Simulation summary

Crystal & System & Functional & Remark & Distance of the departing hydrogen atom from the attacked silicon atom [Å] & Separation between the Si under attack and the incoming molecule's S [Å] & S(molecule)–H(transferred) distance [Å] & H–H distance between the leaving and transferred atoms [Å] \\
\hline
a-SiN:H ([H] = 20 at.%, cell composition Si$_{44}$N$_{62}$H$_{26}$) & reaction Si-H + H2S → Si-SH + H2 of one molecule with one Si-H bond, at one 1.47 Å bond picked for a low transition state, with the attacked Si bonded to 1 H and 3 N, and the leaving H to 1 Si, with the molecule beside it, before it reacts & r2SCAN+rVV10 & the glass is a bond-switching model & 1.47 & 4.40 & 1.35 & 2.70 \\